DFT results

Task: estimate the r2SCAN+rVV10 result for rhombohedral Fe$_2$Pt$_3$ in No. 166 (nonmagnetic calculation).
Answer: electronic DOS in a window of about ±0.4 eV centered on the Fermi energy 1.410 states/eV per atom

Q: What does rVV10 give for monoclinic ordered W$_{0.5}$Mo$_{0.5}$Te$_2$ in No. 11 ((001) biaxial strain, ε = -1.2%)?
A: The electronic DOS in a window of about ±0.4 eV centered on the Fermi energy is 0.308 states/eV per atom and the average in-plane stress (σ$_{xx}$ + σ$_{yy}$)/2 (tensile > 0) is -1.621 GPa.

Q: What does PBE give for orthorhombic TiVSi$_2$ in No. 25 ((010) biaxial strain, ε = -1.2%)?
A: The electronic DOS in a window of about ±0.4 eV centered on the Fermi energy is 0.698 states/eV per atom, the strain energy per atom is 2.070 meV/atom and the average in-plane stress (σ$_{xx}$ + σ$_{yy}$)/2 (tensile > 0) is -1.953 GPa.

Q: What does PBEsol give for HfTaCN in P3m1 (P3m1 order with 62% unlike pairs)?
A: The electronic DOS in a window of about ±0.4 eV centered on the Fermi energy is 0.578 states/eV per atom and the energy relative to the P3m1 ordering with 25% unlike pairs is -6.638 meV/atom.